AlAuAg [Cmcm] | r2SCAN meta-GGA | interband ε2 at 0.5 eV: 57 | interband ε2 at 0.75 eV: 35 | interband ε2 at 1 eV: 21 | interband ε2 at 1.25 eV: 17 | interband ε2 at 1.5 eV: 19 | interband ε2 at 2 eV: 19
Au5Cu2Sr4 [P2/m] | r2SCAN meta-GGA | interband ε2 at 0.5 eV: 69 | interband ε2 at 0.75 eV: 26 | interband ε2 at 1 eV: 18 | interband ε2 at 1.25 eV: 15 | interband ε2 at 1.5 eV: 15 | interband ε2 at 2 eV: 12
Zr2GeAs [R-3m] | r2SCAN meta-GGA | interband ε2 at 3 eV: 14 | interband ε2 at 5 eV: 10
SnPd14Sb [P4/mmm] | r2SCAN meta-GGA | interband ε2 at 0.5 eV: 103 | interband ε2 at 0.75 eV: 57 | interband ε2 at 1 eV: 38 | interband ε2 at 1.25 eV: 31 | interband ε2 at 1.5 eV: 26 | interband ε2 at 2 eV: 18